crystal & symmetry & system & method & remark & result \\
\hline
the reaction AlH(CH3)2* → AlH(CH3)* + CH3* on Al-terminated RuAl(100) precovered with 6.5 CH3 per nm² & - & 1.07 nm² cell & harmonic transition-state theory on r²SCAN+rVV10//rev-vdW-DF2 & the same calculation in rev-vdW-DF2 missed its lab check on clean surfaces' barriers; the layer rearranges into a higher form than its reference, and a lower one may exist & 200 °C forward rate constant, log10(k/s⁻¹) 1.1; 300 °C forward rate constant, log10(k/s⁻¹) 3.3; 400 °C forward rate constant, log10(k/s⁻¹) 4.8; log10 of the reverse rate constant in s⁻¹ at 300 °C, per site at unit coverages 9.2; log10 γ (reaction probability per gas-phase collision with the surface, no blocking by the layer, 300 °C) -3.3 \\
Os2Al3 & I4/mmm & free-standing 1.27 nm thick (101) film, 21 atomic layers, both faces Al-terminated and cut 0.59 Å above the next Al layer, 300 K, current along [1-1-1] & r²SCAN & not checked against measurements; magnetic here, unlike the bulk, perhaps spuriously; functionals differ widely on its moments & ballistic conductance per unit width at E − E$_F$ = -0.2 eV 4.27 G₀/nm; ballistic conductance per unit width at E − E$_F$ = -0.1 eV 4.10 G₀/nm; ballistic conductance per unit width at E − E$_F$ = +0.1 eV 3.62 G₀/nm; ballistic conductance per unit width at E − E$_F$ = +0.2 eV 3.49 G₀/nm \\
monoclinic HfO2 & P21/c & Se on O's site, charge +1, spin 1/2, on the O site with 3 Hf at a mean 2.08 Å, about C1 symmetry, nucleus: O with 3 Hf at 2.08 to 2.19 Å, 2.55 Å from the atom with the most spin & HSE & this charge is never the stable one & atomic p spin population ρ$_p$ (PAW sphere) 0.039 electrons \\
wurtzite Al$_{0.67}$Sc$_{0.33}$N(0001) film sandwiched between two Pt(111) electrodes under short-circuit boundary conditions & - & 8 cation planes thick, ordered alloy with zigzag chains of the rarer cation, fcc Pt strained to fit the film, abrupt single-domain model, polarized from bottom to top, with one added N atom in the layer of cation plane 7 from the bottom, one per 55 Å², neutral cell, planes counted from the interface that the polarization points away from & r²SCAN+rVV10 & not checked against measurements & defect-induced band shift in cation layer 1 with respect to the Fermi level 0.02 eV; defect-induced band shift in cation layer 2 with respect to the Fermi level 0.04 eV; defect-induced band shift in cation layer 3 with respect to the Fermi level 0.05 eV; defect-induced band shift in cation layer 4 with respect to the Fermi level 0.06 eV; defect-induced band shift in cation layer 5 with respect to the Fermi level 0.14 eV; defect-induced band shift in cation layer 6 with respect to the Fermi level 0.13 eV \\
amorphous SiO2 with 2.1 OSiMe3 and 2.1 OH per nm² & - & surface O atom (bonded to H and Si, and to Hf of the adsorbate; donating an H bond to O; 2.7 Å below the adsorbate-free surface's top heavy atom; one of 2 alike) beside intact adsorbed HfI4, coverage 0.69 per nm² & r²SCAN ΔSCF on r²SCAN+rVV10 geometries & its lab check passed, but had no case like this; one small patch, and a learned potential made the glass; the surface is metastable, as it has a lower form & binding energy E$_b$ of the oxygen 1s level with respect to the vacuum level of the surface without adsorbates (calibrated to one measured line) 538.05 eV; binding energy offset of the oxygen 1s photoemission peak from the substrate's own peak 0.47 eV; O 1s CLS in the initial-state approximation, relative to the substrate peak 0.61 eV; O 1s final-state shift vs. the substrate line -0.14 eV \\
InGaZnO$_4$ (R3m) containing 1.4×10²¹ cm⁻³ of P_Zn defects (11.1% of Zn sites) & - & crystal with Ga and Zn in separate layers, periodic array of neutral dopants, at the undoped r2SCAN lattice, site symmetry m, no spin-orbit coupling & LAK on r²SCAN geometries & not checked against measurements; the host is distorted throughout the cell; another form is close in energy, and other methods may prefer it & E$_F$ − E$_{CBM}$ of the pure host at equal electron concentration with a homogeneous compensating background charge 1.312 eV \\
orthorhombic TiSi & Pnma & Br bound to the Si vacancy, Br next to 5 Ti and 2 Si, including the vacancy's formation, Br taken from HBr with release of H2, removed Si referred to the pure element & r²SCAN+rVV10 on rescaled r²SCAN geometries & not checked against measurements & heat of solution without zero-point correction 3.31 eV; ΔE$_{sol}$ (with r2SCAN ZPE correction) 3.32 eV \\
a Si dangling bond (backed by three N) with P in place of the Si near the interface of Si3N4 on the polar faces of GaN & - & 5.1 Å into the amorphous Si3N4 from interface 2, the N face, (000-1), of GaN against Si3N4 & HISS & one site in one model; a metastable level in HSE06; the defect moves or rebonds away from this site; the same calculation in HSE06 missed its lab check & E$_t$ − E$_v$ (+2/+1), GaN 1.53 eV \\